First-principles data

Compound & System & Functional & Remark & Integrated absorption intensity A gained per cell, as for one IR line of equal height [km/mol] \\
\hline
α-cristobalite SiO2(101) surface with 4.9 single silanol groups per nm² & gain peak (mostly the antisymmetric C-H stretch of CH3 bonded to N) in the infrared difference spectrum (after less before, reacting groups only, field normal to the surface, 20 cm-1 line width) of the step Zn-O-H* + Hf(NMe2)4 → Zn-O-Hf(NMe2)3* + HNMe2 (earlier: ZnMe2 binds at O-H and loses Me as CH4, then H2O replaces the grafted group's Me with OH, releasing CH4), cell area 1.6 nm² & r2SCAN+rVV10 & not checked against measurements; the product may have lower forms & 31 \\